First-principles data

Formula, Case, Functional, Remark, Result
non-crystalline In-Zn oxide of metal composition In:Zn = 1:2, "O atom (bonded to 2 In and 2 Zn; 3.66 Å from the defect) at interstitial H (charge +1; as a hydroxyl; nearest metals Zn at 2.5 Å, Zn at 2.5 Å, In at 2.7 Å, In at 2.9 Å and Zn at 3.1 Å)", LAK on r2SCAN geometries, "such values missed their lab check; a learned potential made the glass; includes a lasting rearrangement of the glass; the sign means little, as η is near 1", C_Q(¹⁷O) -1.76 MHz
InGaZnO4 with an amorphous structure, "O atom (bonded to 2 Ga and 1 Zn at 1.82 to 1.92 Å), pristine, quenched model 8", r2SCAN, such values missed their lab check; a learned potential made the glass, C_Q(¹⁷O) 4.86 MHz; EFG asymmetry parameter η 0.17
a-In–Ga–Zn–O with cation ratio In:Ga:Zn = 2:2:1, "O atom (bonded to 4 In; 3.00 Å from the defect) at interstitial H (charge -1; as H on metal; nearest metals Ga at 1.6 Å, In at 2.7 Å, Zn at 2.8 Å, In at 3.1 Å and Ga at 3.5 Å)", LAK on r2SCAN geometries, such values missed their lab check; a learned potential made the glass; usually not the lowest form at this charge; includes a lasting rearrangement of the glass, C_Q(¹⁷O) -2.03 MHz
a-In–Ga–Zn–O with cation ratio In:Ga:Zn = 1:3:2, "O atom (bonded to 2 Ga and 1 Zn; 2.61 Å from the defect) at an O vacancy (charge 0; the missing O was bonded to 2 In and 1 Ga; nearest metals Ga at 1.6 Å, In at 1.7 Å, In at 2.2 Å, Zn at 2.7 Å and Ga at 2.7 Å)", LAK on r2SCAN geometries, such values missed their lab check; a learned potential made the glass, C_Q(¹⁷O) 4.08 MHz
a-In–Ga–Zn–O with cation ratio In:Ga:Zn = 10:1:1, "O atom (bonded to 4 In at 2.11 to 2.30 Å), pristine, quenched model 4", HSE06 on r2SCAN geometries, such values missed their lab check; a learned potential made the glass, C_Q(¹⁷O) -2.41 MHz
a-In–Ga–Zn–O with cation ratio In:Ga:Zn = 4:1:1, "O atom (bonded to 2 In, 1 Ga and 1 Zn; 2.80 Å from the defect) at an O vacancy holding one H (charge +1; as H on metal; the missing O was bonded to 2 In and 2 Ga; nearest metals Ga at 1.8 Å, Ga at 2.0 Å, In at 2.3 Å, In at 2.4 Å and Ga at 3.4 Å)", r2SCAN, such values missed their lab check; a learned potential made the glass, C_Q(¹⁷O) -1.88 MHz; EFG asymmetry parameter η 0.34